Calculated properties

According to PBEsol, Sn2ZrBa3O9 (space group P4/mmm, no. 123) has a lattice parameter a of 4.153 Å and a c of 12.38 Å.

At the PBE+D3(BJ) level, a two-dimensional structure of HfSSe (space group Cm, no. 8) (1 layer) shows a valence band maximum below the vacuum level of 5.75 eV.

According to rev-vdW-DF2, a neutral Zr interstitial in ZrTiS4 (space group P-3m1) (under +1% of biaxial strain in the (0001) plane, 24-atom cell) (remark: doubtful) has a M_tot per cell of 0.225 μB and a largest local magnetic moment (spin contribution) of 0.053 μB.

At the PBE level, MoW (space group P4/mmm, no. 123) shows an electronic density of states near the Fermi level (within about 0.2 eV) of 0.545 states/eV per atom.

According to PET-MAD-S 1.6 (machine-learned potential), WTiC (space group P3m1, no. 156) has an average volume per atom of 12.4 Å3/atom.

According to LDA, the (11-20) surface of BaSrF4 (space group R-3m) (8.6 Å film) (remark: doubtful: it includes the strain energy of another functional's geometry) has a surface energy of 0.55 J/m^2.

According to PBE, a Sc-for-Zr substitution (Sc_Zr) in ZrHf3C4 (space group Pmmm, no. 47) (1 in 4) has an energy of substitution of 0.88 eV.

According to PBE+D3, beta-Sn3N4(0001) surface (3.5 Å film) has a CBM depth below vacuum of 4.91 eV.